r²SCAN run on zirconium germanide (Zr5Ge4) in P6_3/mcm finished: volume = 19.1 Å³ per atom
r²SCAN run on TiTa2Se4 in C2/m finished: volume = 19.9 Å³ per atom